Calculated properties

According to SevenNet-l3i5 (machine-learned potential), Cu$_4$ZnCdO$_8$ (F$\bar{4}$3m, #216) has a bulk modulus B$_0$ of 141 GPa.
At the PBEsol level, NbSe (P$\bar{6}$m2, #187) shows a bulk modulus B$_0$ of 167 GPa.
According to HSE06, Cu$_4$Ge (I4/m, #87) has a bulk modulus B$_0$ of 125 GPa.
Experiment gives ZnSe (F-43m) a bulk modulus of 61.8 GPa. At the r2SCAN+rVV10 level, ZnSe (P4/nmm) shows a bulk modulus B$_0$ of 27 GPa.